Computed values

monoclinic Ga2O3, Cd-for-Ga substitution (Cd_Ga), 6-fold O-coordinated Ga site, mean distance 2.00 Å, total magnetic moment 2 μB for q = +1 and 1 μB for q = 0 / r2SCAN (remark: from an extrapolated curve; such values missed their lab check) / relaxation energy in charge state +1, from the equilibrium geometry of charge state 0 0.46 eV / S_HR in charge state +1, from the geometry of charge state 0 8.8
gas-phase ion-pair formation e⁻ + ScCp2Br → ScCp2⁺ + Br⁻ + e⁻ / PBE0-D3(BJ)//ωB97X-D3(BJ) (remark: not checked against measurements) / 0 K thermochemical threshold energy 6.23 eV
Sn atom occupying an Ta site in amorphous Ta40W35Si25, arithmetic mean over sites / r2SCAN (remark: not checked against measurements; a learned potential made the glass; only 2 sites gave a value) / substitutional defect formation energy (bulk Sn and bulk Ta reservoirs) 2.01 eV
bixbyite Y2O3, F-for-O substitution adjacent to a Ca-for-Y substitution (F_O–Ca_Y), most favourable atomic arrangement for each defect charge / DD-r2SCAN (remark: not checked against measurements) / lowest eigenvalue of the elastic dipole tensor in charge state 0 (positive for lattice expansion) 1.6 eV / P_2 (q = 0), elastic dipole tensor eigenvalue with P_1 ≤ P_2 ≤ P_3 (positive for expansion) 2.3 eV / maximum eigenvalue of the elastic dipole tensor P_ij for q = 0 (positive = expansive) 2.7 eV
aqueous conversion of [Y(C3H2O4)2(H2O)5]⁻ (square antiprismatic, singlet, ligand bound by 3 carboxyl O) to [Y(C3H2O4)2(H2O)6]⁻ (dodecahedral, singlet, ligand bound by 2 carboxyl O), balanced by liquid water; ligand, in any protonation state: malonate / r2SCAN-D4/SMD//B3LYP-D4 with no outer waters (remark: not checked against measurements) / standard Gibbs energy change at 25 °C 16.0 kJ mol⁻¹
amorphous InGaZnO4 (cooled at 3 K/ps), hydroxyl's O at interstitial H (charge +1) / HSE06 ΔSCF on r2SCAN geometries (remark: a learned potential made the glass; without the cell's charged background, about 0.2 eV higher per unit of positive charge; some sites include a lasting rearrangement of the glass) / O 1s BE shift vs. the defect-free film's O mean (average of 33 sites) 1.27 eV / O 1s core-level binding energy shift relative to the O average in the defect-free film (minimum over 33 sites) 0.75 eV / E_b(O 1s, highest of 33 sites) − E_b(O 1s, defect-free film mean) 1.85 eV / ΔE_B(O 1s) relative to the O average in the defect-free film (mean of the 3 sites coordinated to 2 In) 1.12 eV / chemical shift of the O 1s binding energy with respect to its average in the defect-free film, averaged over the 5 O atoms bound to 2 In and 1 Zn 1.55 eV / chemical shift of the O 1s binding energy with respect to its average in the defect-free film, averaged over the 4 O atoms bound to 1 In and 1 Ga 1.08 eV
bare Ir(111), ordered monolayer of the amine C6H7N (R-NH2 → RNH2*, R = phenyl) / optB88-vdW on rev-vdW-DF2 geometries (remark: this kind of calculation missed its lab check; at one density or more, not every molecule is bonded to the surface) / SAM packing density with the lowest energy per adsorbate (3.93 vs 4.49 vs 5.24) 3.93 molecules/nm²
bare RuO2(110), etch step *Ru + *OH + HCl(g) → *Ru-Cl + H2O(g) (HCl turning OH into H2O; once the site has reacted with 1 HCl), 1.18 nm² cell / RPBE//r2SCAN+rVV10 (remark: not checked against measurements; its electronic state is in doubt; r2SCAN+rVV10's magnetism here may be an artefact) / net reaction energy including product desorption, relative to the separated reactants 0.56 eV / reaction energy from the separated reactants to the separated products, at the best site found -0.18 eV / reaction energy from the separated reactants to the adsorbed products, before desorption -0.88 eV